Relaxed structures from a DFT study of a neutral As atom on N's site in H-covered GaN(0001)

They can include metastable forms and reference structures, such as a clean host or a free molecule. Learned potentials proposed many of the starting structures, and made any amorphous part.

A slab (AsB3F9Ga60H18N59), relaxed in r2SCAN+rVV10 with the first 45 atoms held:
150
Lattice="11.0051 0 0 -5.5026 9.5307 0 0 0 27.5" pbc="T T F"
F 0.544 0.077 6
F 2.546 1.078 6
F 7.915 2.021 6
F 6.047 3.254 6
F 8.049 4.255 6
F 2.412 5.198 6
F 0.545 6.431 6
F 2.546 7.432 6
F -3.091 8.375 6
B 1.834 0 6.457
B 7.337 3.177 6.457
B 1.834 6.354 6.457
H 7.337 0 6.987
H -0.917 1.588 6.987
H 4.586 1.588 6.987
H 1.834 3.177 6.987
H -0.917 4.765 6.987
H 4.585 4.765 6.987
H -3.668 6.354 6.987
H -0.917 7.942 6.987
H 4.585 7.942 6.987
N 1.834 0 7.997
N 7.337 0 7.997
N -0.917 1.588 7.997
N 4.586 1.588 7.997
N 1.834 3.177 7.997
N 7.337 3.177 7.997
N -0.917 4.765 7.997
N 4.585 4.765 7.997
N -3.668 6.354 7.997
N 1.834 6.354 7.997
N -0.917 7.942 7.997
N 4.585 7.942 7.997
Ga 3.668 0 8.635
Ga 9.171 0 8.635
Ga 0.917 1.588 8.635
Ga 6.42 1.588 8.635
Ga -1.834 3.177 8.635
Ga 3.668 3.177 8.635
Ga 0.917 4.765 8.635
Ga 6.42 4.765 8.635
Ga -1.834 6.354 8.635
Ga 3.668 6.354 8.635
Ga -4.585 7.942 8.635
Ga 0.917 7.942 8.635
N 3.676 0.002 10.578
N 9.171 0.001 10.57
N 0.915 1.594 10.577
N 6.415 1.583 10.579
N -1.828 3.176 10.578
N 3.669 3.176 10.57
N 0.915 4.76 10.579
N 6.414 4.767 10.578
N -1.832 6.355 10.57
N 3.674 6.353 10.578
N 0.913 7.949 10.577
N 6.416 7.939 10.578
Ga 1.837 0.002 11.214
Ga 7.334 0.001 11.229
Ga -0.914 1.591 11.23
Ga 4.586 1.587 11.235
Ga 1.835 3.176 11.228
Ga 7.337 3.174 11.216
Ga -0.916 4.762 11.228
Ga 4.583 4.765 11.233
Ga 1.834 6.356 11.213
Ga 7.334 6.351 11.219
Ga -0.916 7.947 11.231
Ga 4.584 7.94 11.228
N 1.84 0.004 13.163
N 7.337 0.003 13.167
N -0.912 1.589 13.171
N 4.584 1.589 13.178
N 1.839 3.177 13.167
N 7.338 3.171 13.167
N -0.918 4.763 13.169
N 4.579 4.762 13.176
N 7.335 6.348 13.153
N 1.832 6.36 13.162
N -0.917 7.948 13.172
N 4.581 7.941 13.169
Ga 3.668 0.003 13.832
Ga 9.168 0.004 13.81
Ga 0.925 1.592 13.819
Ga 6.418 1.584 13.826
Ga 3.665 3.172 13.83
Ga 9.171 3.173 13.819
Ga 0.923 4.766 13.805
Ga 6.42 4.762 13.806
Ga -1.84 6.356 13.797
Ga 3.662 6.353 13.819
Ga -4.58 7.94 13.792
Ga 0.919 7.95 13.819
N 9.17 0.006 15.745
N 0.923 4.768 15.742
N 6.417 4.759 15.743
N -1.848 6.358 15.726
N -4.575 7.933 15.723
N 3.668 0.001 15.79
N 0.935 1.599 15.764
N 6.414 1.577 15.771
N -1.829 3.168 15.773
N 3.661 3.166 15.774
N 3.658 6.354 15.773
N 0.918 7.963 15.764
Ga -0.889 1.561 16.395
Ga 7.312 3.171 16.395
Ga 4.593 4.741 16.395
Ga -0.909 4.797 16.354
Ga 7.332 6.345 16.419
Ga 1.796 6.363 16.396
Ga -0.913 7.916 16.396
Ga 4.61 7.965 16.354
Ga -3.693 9.521 16.396
Ga 7.351 0.009 16.468
Ga 4.591 1.597 16.451
Ga 1.835 3.194 16.468
N 7.392 3.214 18.333
N -0.919 4.809 18.297
N 4.591 4.832 18.333
N 7.326 6.335 18.33
N -0.909 7.83 18.339
N 4.625 7.962 18.297
N -3.769 9.481 18.339
N -0.872 1.568 18.364
N 1.757 3.253 18.384
N 1.794 6.382 18.364
N 1.938 9.503 18.384
Ga -1.767 3.192 18.606
Ga 3.648 6.419 18.606
Ga -1.985 9.269 18.833
As 4.642 1.685 18.964
Ga 0.961 1.614 19.117
Ga 0.84 4.818 19.116
Ga 6.423 4.771 19.084
Ga -1.887 6.292 19.093
Ga 6.393 7.866 19.094
Ga 0.917 7.993 19.117
Ga 3.753 9.49 19.115
Ga 3.415 3.615 19.349
Ga 6.926 1.588 19.35
H 6.38 4.696 20.631
H -1.885 6.308 20.642
H 6.405 7.875 20.643
H 1.001 1.576 20.665
H 0.703 4.863 20.653
H 0.865 8.008 20.665
H 3.86 9.394 20.652
H 7.516 1.713 20.775
H 3.228 4.188 20.774

A slab (AsB3F9Ga60H18N59), relaxed in r2SCAN+rVV10 with the first 45 atoms held:
150
Lattice="11.0051 0 0 -5.5026 9.5307 0 0 0 27.5" pbc="T T F"
F 0.544 0.077 6
F 2.546 1.078 6
F 7.915 2.021 6
F 6.047 3.254 6
F 8.049 4.255 6
F 2.412 5.198 6
F 0.545 6.431 6
F 2.546 7.432 6
F -3.091 8.375 6
B 1.834 0 6.457
B 7.337 3.177 6.457
B 1.834 6.354 6.457
H 7.337 0 6.987
H -0.917 1.588 6.987
H 4.586 1.588 6.987
H 1.834 3.177 6.987
H -0.917 4.765 6.987
H 4.585 4.765 6.987
H -3.668 6.354 6.987
H -0.917 7.942 6.987
H 4.585 7.942 6.987
N 1.834 0 7.997
N 7.337 0 7.997
N -0.917 1.588 7.997
N 4.586 1.588 7.997
N 1.834 3.177 7.997
N 7.337 3.177 7.997
N -0.917 4.765 7.997
N 4.585 4.765 7.997
N -3.668 6.354 7.997
N 1.834 6.354 7.997
N -0.917 7.942 7.997
N 4.585 7.942 7.997
Ga 3.668 0 8.635
Ga 9.171 0 8.635
Ga 0.917 1.588 8.635
Ga 6.42 1.588 8.635
Ga -1.834 3.177 8.635
Ga 3.668 3.177 8.635
Ga 0.917 4.765 8.635
Ga 6.42 4.765 8.635
Ga -1.834 6.354 8.635
Ga 3.668 6.354 8.635
Ga -4.585 7.942 8.635
Ga 0.917 7.942 8.635
N 3.675 0.001 10.575
N 9.172 0 10.57
N 0.914 1.594 10.579
N 6.416 1.584 10.578
N -1.827 3.177 10.575
N 3.668 3.177 10.571
N 0.914 4.759 10.579
N 6.416 4.769 10.578
N -1.833 6.354 10.57
N 3.675 6.353 10.575
N 0.912 7.947 10.578
N 6.415 7.938 10.578
Ga 1.836 0 11.213
Ga 7.335 0 11.226
Ga -0.917 1.592 11.23
Ga 4.585 1.586 11.23
Ga 1.833 3.177 11.232
Ga 7.341 3.177 11.215
Ga -0.917 4.762 11.23
Ga 4.585 4.768 11.23
Ga 1.836 6.353 11.213
Ga 7.335 6.354 11.226
Ga -0.919 7.947 11.231
Ga 4.584 7.937 11.231
N 1.838 0 13.161
N 7.338 0 13.162
N -0.919 1.591 13.17
N 4.583 1.586 13.17
N 1.836 3.177 13.175
N 7.347 3.177 13.164
N -0.919 4.763 13.17
N 4.583 4.768 13.17
N -3.667 6.354 13.163
N 1.838 6.354 13.161
N -0.923 7.95 13.173
N 4.58 7.935 13.173
Ga 3.663 0.006 13.837
Ga 9.171 -0.001 13.809
Ga 0.916 1.583 13.81
Ga 6.422 1.59 13.804
Ga -1.829 3.177 13.837
Ga 3.674 3.177 13.815
Ga 0.916 4.771 13.81
Ga 6.422 4.764 13.804
Ga 3.663 6.348 13.837
Ga -1.835 6.354 13.809
Ga -4.585 7.943 13.804
Ga 0.918 7.941 13.804
N 0.913 1.58 15.75
N 6.423 1.591 15.738
N 0.913 4.773 15.75
N 6.423 4.763 15.738
N -1.834 6.358 15.741
N 0.914 7.944 15.738
N 6.417 7.941 15.738
N 3.669 9.527 15.741
N 3.659 0.015 15.803
N -1.817 3.177 15.803
N 3.677 3.177 15.753
N 3.659 6.339 15.803
Ga 7.336 0 16.403
Ga 10.103 1.549 16.422
Ga 4.613 1.62 16.422
Ga 1.834 3.177 16.392
Ga 7.319 3.177 16.392
Ga 4.613 4.734 16.422
Ga -0.902 4.804 16.422
Ga -3.669 6.354 16.403
Ga 1.793 6.361 16.422
Ga -0.907 7.927 16.391
Ga 4.595 7.958 16.391
Ga -3.709 9.523 16.422
N 7.336 0 18.294
N 7.337 3.177 18.339
N -3.668 6.354 18.294
N -0.917 7.943 18.339
N 4.586 7.942 18.339
N 10.025 1.507 18.387
N 4.688 1.574 18.387
N -0.98 4.847 18.388
N 4.688 4.78 18.387
N 1.795 6.45 18.388
N -3.707 9.435 18.388
Ga 3.657 0.021 18.646
Ga -1.81 3.177 18.646
Ga 3.657 6.333 18.646
As 1.834 3.177 18.761
Ga 6.526 1.549 19.104
Ga 6.526 4.805 19.104
Ga -1.921 6.426 19.103
Ga 6.401 7.83 19.104
Ga 0.898 8.054 19.104
Ga 3.581 9.458 19.103
Ga 0.722 1.25 19.355
Ga 4.059 3.177 19.354
Ga 0.722 5.104 19.355
H 6.6 1.557 20.648
H 6.599 4.797 20.648
H -1.951 6.494 20.647
H 6.357 7.771 20.648
H 0.855 8.113 20.648
H 3.551 9.39 20.647
H 0.511 0.886 20.836
H 4.479 3.177 20.836
H 0.512 5.468 20.836

A slab (AsB3F9Ga60H18N59), relaxed in r2SCAN+rVV10 with the first 45 atoms held:
150
Lattice="11.0051 0 0 -5.5026 9.5307 0 0 0 27.5" pbc="T T F"
F 0.544 0.077 6
F 2.546 1.078 6
F 7.915 2.021 6
F 6.047 3.254 6
F 8.049 4.255 6
F 2.412 5.198 6
F 0.545 6.431 6
F 2.546 7.432 6
F -3.091 8.375 6
B 1.834 0 6.457
B 7.337 3.177 6.457
B 1.834 6.354 6.457
H 7.337 0 6.987
H -0.917 1.588 6.987
H 4.586 1.588 6.987
H 1.834 3.177 6.987
H -0.917 4.765 6.987
H 4.585 4.765 6.987
H -3.668 6.354 6.987
H -0.917 7.942 6.987
H 4.585 7.942 6.987
N 1.834 0 7.997
N 7.337 0 7.997
N -0.917 1.588 7.997
N 4.586 1.588 7.997
N 1.834 3.177 7.997
N 7.337 3.177 7.997
N -0.917 4.765 7.997
N 4.585 4.765 7.997
N -3.668 6.354 7.997
N 1.834 6.354 7.997
N -0.917 7.942 7.997
N 4.585 7.942 7.997
Ga 3.668 0 8.635
Ga 9.171 0 8.635
Ga 0.917 1.588 8.635
Ga 6.42 1.588 8.635
Ga -1.834 3.177 8.635
Ga 3.668 3.177 8.635
Ga 0.917 4.765 8.635
Ga 6.42 4.765 8.635
Ga -1.834 6.354 8.635
Ga 3.668 6.354 8.635
Ga -4.585 7.942 8.635
Ga 0.917 7.942 8.635
N 9.172 0 10.576
N 0.903 1.58 10.572
N 6.433 1.581 10.571
N -1.829 3.177 10.585
N 3.668 3.177 10.574
N 0.903 4.773 10.572
N 6.433 4.773 10.571
N -1.833 6.354 10.576
N 3.668 6.37 10.571
N 0.914 7.945 10.586
N 6.417 7.939 10.585
N -1.835 9.515 10.571
Ga 1.835 0.002 11.233
Ga 4.602 1.558 11.188
Ga 10.082 1.591 11.245
Ga 1.799 3.177 11.187
Ga 7.338 3.177 11.23
Ga -0.922 4.763 11.245
Ga 4.602 4.796 11.188
Ga -3.667 6.36 11.239
Ga 1.835 6.352 11.233
Ga -0.914 7.94 11.244
Ga 4.588 7.945 11.244
Ga 1.836 9.524 11.239
N 4.609 1.544 13.111
N 1.785 3.177 13.108
N 4.609 4.81 13.111
N 1.843 0.013 13.193
N 10.078 1.592 13.191
N 7.327 3.177 13.19
N -0.927 4.762 13.191
N 1.842 6.34 13.193
N -3.666 6.364 13.18
N -0.913 7.939 13.19
N 4.59 7.945 13.19
N 1.837 9.52 13.18
Ga 3.669 3.177 13.547
Ga 0.912 1.6 13.843
Ga 6.418 1.575 13.833
Ga 0.912 4.753 13.843
Ga 6.418 4.779 13.833
Ga -1.838 6.355 13.832
Ga 0.924 7.933 13.841
Ga -4.578 7.952 13.841
Ga 3.665 9.529 13.832
Ga 3.678 0.001 13.854
Ga 9.159 3.177 13.854
Ga 3.678 6.353 13.854
N 6.497 1.528 15.781
N 0.834 1.563 15.796
As 3.641 3.177 15.809
N 9.146 3.177 15.821
N 0.834 4.791 15.796
N 6.497 4.826 15.781
N -1.843 6.359 15.769
N 3.683 6.436 15.823
N 0.931 7.922 15.788
N -4.572 7.963 15.787
N -1.819 9.449 15.823
N 3.66 9.526 15.769
Ga 1.819 0.023 16.447
Ga 10.036 1.55 16.442
Ga 7.283 3.177 16.433
Ga -0.969 4.804 16.442
Ga 1.819 6.331 16.447
Ga -0.886 7.87 16.442
Ga 4.617 8.015 16.442
Ga -3.63 6.403 16.482
Ga 1.872 9.481 16.482
Ga 4.751 1.375 16.562
Ga 1.536 3.177 16.625
Ga 4.751 4.979 16.562
N 1.802 0.01 18.417
N 10.072 1.567 18.411
N 7.284 3.177 18.394
N -0.933 4.787 18.41
N 1.802 6.344 18.417
N -3.671 6.366 18.398
N -0.909 7.902 18.402
N 4.593 7.982 18.402
N 1.831 9.519 18.398
N 4.619 1.545 18.516
N 1.749 3.177 18.521
N 4.619 4.809 18.517
Ga 9.143 3.177 18.68
Ga 3.649 6.393 18.753
Ga -1.854 9.491 18.753
Ga 9.133 0 19.171
Ga 0.882 1.581 19.228
Ga 6.464 1.556 19.211
Ga 3.632 3.177 19.154
Ga 0.882 4.773 19.228
Ga 6.464 4.798 19.211
Ga -1.872 6.354 19.171
Ga 6.421 7.923 19.159
Ga 0.919 7.962 19.159
H 3.665 3.177 20.708
H -1.846 6.375 20.717
H 6.407 7.934 20.707
H 0.904 7.951 20.708
H 3.657 9.509 20.717
H 0.826 1.473 20.769
H 6.567 1.602 20.752
H 6.566 4.753 20.752
H 0.826 4.881 20.769

A slab (AsB3F9Ga60H18N59), relaxed in r2SCAN+rVV10 with the first 45 atoms held:
150
Lattice="11.0051 0 0 -5.5026 9.5307 0 0 0 27.5" pbc="T T F"
F 0.544 0.077 6
F 2.546 1.078 6
F 7.915 2.021 6
F 6.047 3.254 6
F 8.049 4.255 6
F 2.412 5.198 6
F 0.545 6.431 6
F 2.546 7.432 6
F -3.091 8.375 6
B 1.834 0 6.457
B 7.337 3.177 6.457
B 1.834 6.354 6.457
H 7.337 0 6.987
H -0.917 1.588 6.987
H 4.586 1.588 6.987
H 1.834 3.177 6.987
H -0.917 4.765 6.987
H 4.585 4.765 6.987
H -3.668 6.354 6.987
H -0.917 7.942 6.987
H 4.585 7.942 6.987
N 1.834 0 7.997
N 7.337 0 7.997
N -0.917 1.588 7.997
N 4.586 1.588 7.997
N 1.834 3.177 7.997
N 7.337 3.177 7.997
N -0.917 4.765 7.997
N 4.585 4.765 7.997
N -3.668 6.354 7.997
N 1.834 6.354 7.997
N -0.917 7.942 7.997
N 4.585 7.942 7.997
Ga 3.668 0 8.635
Ga 9.171 0 8.635
Ga 0.917 1.588 8.635
Ga 6.42 1.588 8.635
Ga -1.834 3.177 8.635
Ga 3.668 3.177 8.635
Ga 0.917 4.765 8.635
Ga 6.42 4.765 8.635
Ga -1.834 6.354 8.635
Ga 3.668 6.354 8.635
Ga -4.585 7.942 8.635
Ga 0.917 7.942 8.635
N 3.675 0 10.584
N 9.17 0 10.577
N 0.903 1.607 10.571
N 6.433 1.585 10.571
N -1.828 3.177 10.583
N 3.663 3.192 10.563
N 0.915 4.759 10.586
N 6.417 4.772 10.586
N -1.84 6.339 10.563
N 3.675 6.354 10.583
N 0.93 7.945 10.571
N 6.406 7.924 10.571
Ga 1.801 0 11.171
Ga 7.334 0 11.245
Ga 4.603 1.616 11.189
Ga 10.083 1.591 11.244
Ga 1.833 3.175 11.244
Ga 7.341 3.182 11.228
Ga -0.914 4.758 11.244
Ga 4.588 4.773 11.244
Ga 1.839 6.349 11.228
Ga -3.669 6.355 11.244
Ga -0.9 7.914 11.189
Ga 4.58 7.94 11.244
N 1.786 0 13.104
N 4.608 1.631 13.113
N -0.895 7.9 13.113
N 7.322 0 13.193
N 10.079 1.586 13.189
N 1.843 3.163 13.193
N 7.339 3.184 13.18
N -0.913 4.76 13.189
N 4.59 4.77 13.189
N 1.837 6.346 13.18
N -3.66 6.367 13.193
N 4.577 7.945 13.189
Ga 3.666 0 13.535
Ga 9.156 0 13.842
Ga 0.913 1.579 13.843
Ga 6.416 1.598 13.843
Ga 3.678 3.177 13.848
Ga 9.169 3.177 13.839
Ga 0.925 4.754 13.838
Ga 6.428 4.776 13.838
Ga -1.825 6.353 13.848
Ga 3.666 6.354 13.839
Ga 0.913 7.932 13.843
Ga -4.59 7.952 13.843
As 3.668 0 15.819
N 9.138 0 15.785
N 0.84 1.62 15.791
N 6.487 1.64 15.791
N -1.835 3.177 15.796
N 3.679 3.26 15.794
N 0.934 4.737 15.782
N 6.436 4.794 15.782
N -1.824 6.27 15.794
N 3.668 6.354 15.796
N 0.984 7.891 15.791
N 6.342 7.91 15.791
Ga 10.039 1.576 16.437
Ga 7.351 3.226 16.438
Ga -0.881 4.728 16.437
Ga 4.621 4.802 16.437
Ga 1.848 6.304 16.438
Ga 4.536 7.954 16.437
Ga 7.312 0 16.49
Ga 1.846 3.156 16.491
Ga -3.657 6.375 16.491
Ga 1.522 0 16.584
Ga 4.742 1.858 16.583
Ga -0.761 7.673 16.583
N 7.32 0 18.407
N 10.086 1.567 18.401
N 1.842 3.163 18.407
N 7.319 3.189 18.402
N -0.898 4.774 18.401
N 4.604 4.756 18.401
N 1.816 6.342 18.402
N -3.661 6.367 18.407
N 4.584 7.963 18.401
N 1.753 0 18.52
N 4.626 1.658 18.52
N -0.877 7.873 18.519
Ga 3.668 0 18.591
Ga -1.834 3.177 18.705
Ga 3.668 6.354 18.705
Ga 9.137 0 19.157
Ga 0.902 1.634 19.216
Ga 6.467 1.578 19.216
Ga 3.635 3.212 19.215
Ga 0.934 4.736 19.158
Ga 6.436 4.795 19.158
Ga -1.867 6.318 19.215
Ga 6.405 7.896 19.216
Ga 0.964 7.953 19.216
H 9.181 0 20.703
H 0.912 4.775 20.704
H 6.414 4.755 20.704
H 6.562 1.611 20.759
H 0.826 1.701 20.759
H 3.616 3.311 20.758
H -1.886 6.219 20.758
H 6.329 7.83 20.759
H 1.059 7.92 20.759

A slab (AsB3F9Ga60H18N59), relaxed in r2SCAN+rVV10 with the first 45 atoms held:
150
Lattice="11.0051 0 0 -5.5026 9.5307 0 0 0 27.5" pbc="T T F"
F 0.544 0.077 6
F 2.546 1.078 6
F 7.915 2.021 6
F 6.047 3.254 6
F 8.049 4.255 6
F 2.412 5.198 6
F 0.545 6.431 6
F 2.546 7.432 6
F -3.091 8.375 6
B 1.834 0 6.457
B 7.337 3.177 6.457
B 1.834 6.354 6.457
H 7.337 0 6.987
H -0.917 1.588 6.987
H 4.586 1.588 6.987
H 1.834 3.177 6.987
H -0.917 4.765 6.987
H 4.585 4.765 6.987
H -3.668 6.354 6.987
H -0.917 7.942 6.987
H 4.585 7.942 6.987
N 1.834 0 7.997
N 7.337 0 7.997
N -0.917 1.588 7.997
N 4.586 1.588 7.997
N 1.834 3.177 7.997
N 7.337 3.177 7.997
N -0.917 4.765 7.997
N 4.585 4.765 7.997
N -3.668 6.354 7.997
N 1.834 6.354 7.997
N -0.917 7.942 7.997
N 4.585 7.942 7.997
Ga 3.668 0 8.635
Ga 9.171 0 8.635
Ga 0.917 1.588 8.635
Ga 6.42 1.588 8.635
Ga -1.834 3.177 8.635
Ga 3.668 3.177 8.635
Ga 0.917 4.765 8.635
Ga 6.42 4.765 8.635
Ga -1.834 6.354 8.635
Ga 3.668 6.354 8.635
Ga -4.585 7.942 8.635
Ga 0.917 7.942 8.635
N 6.461 1.582 10.545
N 3.648 3.214 10.537
N -1.849 9.49 10.543
N 9.181 0.002 10.579
N 0.926 1.592 10.599
N -1.819 3.173 10.586
N 0.913 4.768 10.588
N 6.411 4.759 10.598
N -1.839 6.347 10.58
N 3.669 6.359 10.587
N 6.415 7.928 10.588
N 0.908 7.956 10.598
Ga 4.586 1.585 11.003
Ga 7.35 3.174 11.242
Ga -0.916 4.762 11.243
Ga 1.832 6.361 11.238
Ga 4.586 7.939 11.243
Ga -3.67 9.519 11.244
Ga 7.347 0.001 11.254
Ga -0.907 1.59 11.255
Ga 1.83 3.187 11.255
Ga 4.579 4.776 11.259
Ga 7.331 6.345 11.251
Ga -0.924 7.935 11.26
N -0.895 1.59 13.209
As 4.582 1.585 13.246
N 1.761 3.233 13.204
N 7.425 3.213 13.203
N -0.919 4.764 13.19
N 4.573 4.859 13.212
N 7.326 6.332 13.202
N 1.826 6.374 13.201
N -0.931 7.851 13.214
N 4.584 7.941 13.19
N -3.738 9.474 13.206
N 1.922 9.494 13.203
Ga 0.941 1.589 13.861
Ga -1.773 3.188 13.875
Ga 6.412 4.747 13.862
Ga 0.878 4.813 13.859
Ga -1.858 6.293 13.864
Ga 3.646 6.413 13.875
Ga 6.381 7.892 13.859
Ga 0.91 7.961 13.86
Ga 3.729 9.519 13.864
Ga 6.713 1.587 13.966
Ga 3.52 3.429 13.972
Ga -1.981 9.278 13.992
N 9.181 0 15.81
N 0.928 1.595 15.81
N -1.82 3.18 15.843
N 0.913 4.773 15.807
N 6.42 4.764 15.811
N -1.844 6.341 15.811
N 3.665 6.367 15.843
N 6.415 7.927 15.808
N 0.919 7.954 15.81
N 6.487 1.586 15.883
N 3.634 3.233 15.887
N -1.864 9.478 15.932
Ga 4.603 1.617 16.409
Ga -0.898 1.567 16.463
Ga 1.807 3.187 16.54
Ga 7.33 3.199 16.498
Ga -0.901 4.789 16.473
Ga 4.609 4.77 16.498
Ga 1.807 6.358 16.463
Ga 7.335 6.351 16.509
Ga -0.89 7.883 16.497
Ga 4.6 7.967 16.473
Ga -3.732 9.523 16.498
Ga 1.857 9.512 16.539
N 1.798 0.002 18.45
N -0.904 1.568 18.424
N 4.6 1.612 18.382
N 1.82 3.177 18.445
N -0.902 4.788 18.431
N -3.666 6.357 18.422
N 1.811 6.354 18.424
N -0.896 7.911 18.449
N 4.599 7.966 18.431
N 1.842 9.518 18.445
N 7.322 3.19 18.453
N 4.605 4.759 18.453
Ga 3.67 0.002 18.665
Ga -1.825 3.178 18.722
Ga 3.666 6.362 18.722
Ga 9.153 0.003 19.194
Ga 0.922 1.611 19.206
Ga 6.423 1.566 19.168
Ga 3.648 3.168 19.167
Ga 0.93 4.75 19.195
Ga 6.439 4.798 19.207
Ga -1.861 6.351 19.195
Ga 6.432 7.917 19.195
Ga 0.935 7.957 19.206
H 9.199 0.009 20.74
H 6.381 1.586 20.715
H 3.687 3.141 20.715
H 0.912 4.794 20.741
H -1.847 6.332 20.741
H 6.408 7.92 20.742
H 0.886 1.59 20.752
H 6.432 4.784 20.753
H 0.935 7.916 20.751

A slab (AsB3F9Ga60H18N59), relaxed in r2SCAN+rVV10 with the first 45 atoms held:
150
Lattice="11.0051 0 0 -5.5026 9.5307 0 0 0 27.5" pbc="T T F"
F 0.544 0.077 6
F 2.546 1.078 6
F 7.915 2.021 6
F 6.047 3.254 6
F 8.049 4.255 6
F 2.412 5.198 6
F 0.545 6.431 6
F 2.546 7.432 6
F -3.091 8.375 6
B 1.834 0 6.457
B 7.337 3.177 6.457
B 1.834 6.354 6.457
H 7.337 0 6.987
H -0.917 1.588 6.987
H 4.586 1.588 6.987
H 1.834 3.177 6.987
H -0.917 4.765 6.987
H 4.585 4.765 6.987
H -3.668 6.354 6.987
H -0.917 7.942 6.987
H 4.585 7.942 6.987
N 1.834 0 7.997
N 7.337 0 7.997
N -0.917 1.588 7.997
N 4.586 1.588 7.997
N 1.834 3.177 7.997
N 7.337 3.177 7.997
N -0.917 4.765 7.997
N 4.585 4.765 7.997
N -3.668 6.354 7.997
N 1.834 6.354 7.997
N -0.917 7.942 7.997
N 4.585 7.942 7.997
Ga 3.668 0 8.635
Ga 9.171 0 8.635
Ga 0.917 1.588 8.635
Ga 6.42 1.588 8.635
Ga -1.834 3.177 8.635
Ga 3.668 3.177 8.635
Ga 0.917 4.765 8.635
Ga 6.42 4.765 8.635
Ga -1.834 6.354 8.635
Ga 3.668 6.354 8.635
Ga -4.585 7.942 8.635
Ga 0.917 7.942 8.635
N 0.888 1.555 10.544
N 3.713 3.177 10.536
N 0.889 4.799 10.544
N 3.668 0.01 10.597
N 6.423 1.586 10.588
N -1.818 3.177 10.597
N 6.423 4.767 10.588
N 3.668 6.344 10.597
N -1.836 6.362 10.58
N 6.408 7.932 10.588
N 0.905 7.953 10.588
N 3.666 9.522 10.58
Ga 1.832 3.177 11
Ga 7.334 0 11.239
Ga 7.346 3.177 11.239
Ga 1.827 6.362 11.242
Ga 7.334 6.354 11.239
Ga -3.676 9.522 11.243
Ga 4.596 1.588 11.259
Ga 10.083 1.58 11.259
Ga -0.922 4.774 11.259
Ga 4.595 4.766 11.259
Ga 4.58 7.932 11.255
Ga -0.923 7.953 11.255
N 7.337 0 13.183
N 10.011 1.534 13.212
N 4.669 1.551 13.213
As 1.836 3.177 13.239
N 7.362 3.177 13.202
N -0.994 4.82 13.212
N 4.669 4.803 13.213
N -3.668 6.354 13.183
N 1.825 6.446 13.204
N 4.571 7.921 13.21
N -0.931 7.964 13.21
N -3.678 9.438 13.204
Ga 3.655 0.019 13.876
Ga 6.483 1.576 13.86
Ga -1.815 3.177 13.876
Ga 6.483 4.778 13.86
Ga 3.655 6.335 13.876
Ga -1.879 6.402 13.864
Ga 6.4 7.882 13.86
Ga 0.898 8.003 13.86
Ga 3.624 9.483 13.864
Ga 0.774 1.338 13.968
Ga 3.956 3.177 13.973
Ga 0.774 5.016 13.968
N 3.663 0.008 15.846
N 6.436 1.582 15.808
N -1.826 3.177 15.846
N 6.436 4.772 15.808
N 3.663 6.346 15.846
N -1.849 6.365 15.811
N 6.417 7.925 15.808
N 0.914 7.96 15.808
N 3.654 9.52 15.811
N 0.887 1.537 15.887
N 3.727 3.177 15.891
N 0.887 4.817 15.887
Ga 7.336 0 16.516
Ga 4.624 1.592 16.5
Ga 10.072 1.553 16.499
Ga 1.833 3.177 16.464
Ga 7.314 3.177 16.461
Ga -0.933 4.801 16.499
Ga 4.624 4.762 16.5
Ga -3.669 6.354 16.516
Ga 1.811 6.386 16.5
Ga -0.906 7.924 16.461
Ga 4.596 7.961 16.461
Ga -3.692 9.499 16.5
N 7.336 0 18.427
N 1.833 3.177 18.389
N 7.307 3.177 18.421
N -3.669 6.354 18.427
N -0.903 7.917 18.421
N 4.6 7.968 18.421
N 4.605 1.596 18.454
N 10.084 1.568 18.454
N -0.921 4.786 18.454
N 4.605 4.758 18.454
N 1.817 6.367 18.454
N -3.685 9.517 18.454
Ga 9.159 3.177 18.732
Ga 3.673 6.363 18.732
Ga -1.829 9.521 18.732
Ga 0.932 1.616 19.172
Ga 6.441 1.568 19.196
Ga 3.636 3.177 19.172
Ga 0.932 4.738 19.172
Ga 6.441 4.787 19.196
Ga -1.864 6.362 19.195
Ga 6.426 7.913 19.196
Ga 0.924 7.972 19.196
Ga 3.639 9.523 19.195
H 0.928 1.609 20.72
H 6.456 1.604 20.742
H 3.644 3.177 20.72
H 0.928 4.745 20.72
H 6.456 4.75 20.742
H -1.84 6.393 20.741
H 6.388 7.918 20.742
H 0.885 7.966 20.742
H 3.663 9.492 20.741
